First-principles data

The band of the rock of CH3 bonded to Si (mixed with the antisymmetric Si-C stretch of CH3 bonded to Si; the 3rd highest in wavenumber of 3 such; one mode per cell) at the reacting site after the step O-H* + SiMe3(OMe) → O-SiMe2(OMe)* + CH4 on (101)-oriented alpha-cristobalite SiO2 with 4.9 Q3 Si-OH surface sites per nm² (simulation cell of 1.6 nm²) was studied in r2SCAN+rVV10 (remark: not checked against measurements; the product may have lower forms; less sure, as it couples to atoms that were held), where its IR intensity per cell with the field normal to the surface equals 0.0 km/mol.